Computed values

bare Si0.5Ge0.5(100) slab with surface dimers buckled in a p(2 × 2) pattern, O atom (bonded to 2 Si and Ge of the surface) of reacted O2 (split into O (on Si) and O (on Ge and Si)), adsorption density 0.82 nm⁻²
functional: r²SCAN+rVV10
remark: one random arrangement of the alloy; other products may be lower
shortest bond length O-Si (to the surface): 1.73 Å
longest bond length O-Si (to the surface): 1.80 Å
bond length O-Ge (to the surface): 1.91 Å
height above the adsorbate-free surface's top heavy atom: -2.1 Å